{"compound": "amorphous HfO2 with 6.7 OH/nm²", "system": "reaction HfCl4 → HfCl3* + Cl* at a full inhibitor layer of dichlorodimethylsilane (bound by SiMe2Cl2 + H* → SiC2H6Cl* + HCl; 3.3 per nm²), less one molecule per cell,, cell footprint 1.19 nm²", "method": "optB88-vdW//r2SCAN+rVV10", "remark": "not checked against measurements; one patch of a glass that a learned potential made", "reaction energy to the adsorbed products, relative to the separated reactants [eV]": -0.86}